Formula & Symmetry & System & Functional & Remark & Result \\
\hline
amorphous oxide with a metal composition of In:Ga:Zn = 1:1:4 & - & In atom (bonded to 6 O; 3.84 Å from the defect) at an O vacancy with one H 3.0 Å away (charge -1; as H on metal; the missing O was bonded to 1 In and 2 Zn; the metals nearest to the vacant site are In at 1.5 Å, Zn at 1.7 Å, Zn at 2.6 Å, Ga at 3.1 Å and Zn at 3.1 Å) & HSE06 on r2SCAN geometries & such values missed their lab check, which had only other elements; a learned potential made the glass; metals trap two of the electrons, and in HSE06 such forms are almost never as stable as charge +1 & ¹¹⁵In nuclear quadrupole coupling constant (C_Q) 103 MHz \\
monoclinic HfO2(010) between TiN(001) electrodes with 7.5 more O per nm² & - & interstitial F (0.6 Å outside the electrode's outer plane; nearest its centre are F at 0.0 Å, Ti at 2.0 Å and Ti at 2.1 Å) in a stack & PBEsol on r2SCAN geometries & atoms' shifts narrowly missed their lab check; one small model of the interface; includes a wider rearrangement of the stack; atoms move off their sites & O 1s ΔBE due to the defect (initial state, single atom, r = 3.2 Å from the defect centre) 0.14 eV; N 1s ΔBE due to the defect (initial state, single atom, r = 3.2 Å from the defect centre) -0.10 eV; O 1s ΔBE due to the defect (initial state, single atom, r = 3.3 Å from the defect centre) 0.25 eV; N 1s ΔBE due to the defect (initial state, single atom, r = 3.4 Å from the defect centre) 0.13 eV \\
monoclinic hafnium dioxide & No. 14 & Al substitutional on Hf paired with a Si substitutional on Hf, charge 0, spin 1/2, about C1 symmetry, nucleus: Si with 4 O at 1.64 to 1.66 Å, part of the defect, 2.87 Å from the atom with the most spin & DD-PBE0 on HSE06 geometries & a lower, rearranged state exists; the isotropic part lacks core polarization & isotropic part of the ²⁹Si hyperfine tensor 17.4 MHz; A$_{dip}$(²⁹Si) (A∥ = A$_{iso}$ + 2A_dip) -0.62 MHz \\
gaseous TaOF2 & - & name: difluorooxotantalum & binary-encounter-Bethe (BEB) theory on G0W0 levels//ωB97X-D3(BJ) & not checked against measurements & σ$_{ion}$ (total, electron impact, 70 eV) 7.89 Å²; σ$_{ion}$ (total, electron impact, 100 eV) 8.18 Å²; σ$_{ion}$ (total, electron impact, 200 eV) 7.19 Å²; σ$_{ion}$ (total, electron impact, 500 eV) 4.60 Å²; σ$_{ion}$ (total, electron impact, 1000 eV) 2.89 Å² \\
ferroelectric LiNbO3 & R3c & Br on O's site, in the growth that favours it most, with chemical potentials relative to the elements of -1.47 eV for Br and -3.56 eV for O & r2SCAN with HSE06 band edges & not checked against measurements & defect formation energy of the +4 charge state for E$_{F}$ at the valence band edge -5.29 eV; defect formation energy of the +3 charge state for E$_{F}$ at the valence band edge -4.07 eV; defect formation energy of the +2 charge state for E$_{F}$ at the valence band edge -2.34 eV; defect formation energy of the +1 charge state for E$_{F}$ at the valence band edge -1.14 eV; formation energy ΔE$_{f}$ with the Fermi level at the center of the bandgap 1.37 eV \\
Ir(111)-(2×2)-O (θ = 1/4, fcc sites) & - & surface Ir atom (bonded to 9 Ir, and to Cl and Nb of the adsorbate; 1.2 Å below the adsorbate-free surface's top heavy atom) beside reacted NbCl5 (split into Cl4Nb (on Ir and O) and Cl (on Ir)), adsorbed at an areal density of 0.98/nm² & RPBE ΔSCF on r2SCAN+rVV10 geometries & its lab check passed, but had no case like this; other products may be lower & Ir 4f7/2 BE (vs. E$_{F}$, one-point calibration to experiment) 60.46 eV; ΔE$_{B}$(Ir 4f7/2) relative to the substrate line -0.34 eV \\
RhSi & Pnma & interstitial Cl, Cl takes a site of Si and pushes that atom out, under 1 bar each of HCl and H2, if no compound forms & RPBE on rescaled r2SCAN geometries & not checked against measurements & log10 of the chlorine solubility (atoms per host atom) at 100 °C -86.8; log10 of the chlorine solubility (atoms per host atom) at 400 °C -50.4; log10 of the chlorine solubility (atoms per host atom) at 800 °C -33.4 \\
the reaction MoOCl4* → MoCl4* + O* on Mo(321) precovered with 5.4 Si per nm² & - & 1.11 nm² cell & harmonic transition-state theory on RPBE//rev-vdW-DF2 & the barrier may be too high, as the path starts above the reactants' lowest state; may be too fast, as any rise to the separated fragments isn't counted; further bonds break past the saddle & log10 of the reactive sticking coefficient at 300 °C 0.0 \\
a shorted capacitor of tetragonal (P4mm) KNbO3 (001) between Rh(001) electrodes & - & 16 cation planes thick, ending in NbO2 below and KO above, fcc Rh strained to fit the film, abrupt single-domain model, polarized toward the top interface, reached by spontaneous reversal from the opposite polarity & HSE06 band edges on the r2SCAN+rVV10 line-up & this method missed its lab check; a band edge is near the Fermi level in r2SCAN+rVV10, so carriers may spill into the film & n-type Schottky barrier with polarisation pointing away from the interface 0.43 eV; electron Schottky barrier height with polarization pointing toward the interface 0.34 eV; hole barrier Φ$_{h}$ at the interface with negative bound polarization charge 2.48 eV; hole Schottky barrier height with polarization pointing toward the interface 2.57 eV \\
surface reaction CNH* → CN* + H* over θ-CuAl$_{2}$(101) (Al/Cu termination) & - & - & rev-vdW-DF2 & this method missed its lab check; a much lower path may exist & activation energy from the adsorbed reactant 1.22 eV \\
uncovered Nb(110) surface & - & reaction N2H4 → NH2* + NH2* (dissociative adsorption), slab model with a 1.23 nm² lateral cell & r2SCAN+rVV10 & - & net charge of the reacting Nb atom from Bader analysis of the transition state 0.12 e \\
C-type yttrium(III) oxide & - & Al substitutional on Y paired with an Al substitutional on Y, lowest-energy configuration for each charge state & HSE06 & the supercell may bias an open shell's anisotropy; unreliable, as a carrier is only weakly bound; it may have changed its form; not checked against measurements & ΔE^f (q = -1, E$_{F}$ = E$_{v}$, hydrostatic, ΔV/V$_{0}$ = -1.5%) -320 meV; strain-induced change in formation energy of the defect in charge state -1 with the Fermi level at the valence band maximum, most favourable orientation, (001) biaxial strain of -2% -655 meV; change in defect formation energy at -1% strain under uniaxial stress along [110] for charge state -1, most favorable orientation, Fermi level at the VBM -178 meV \\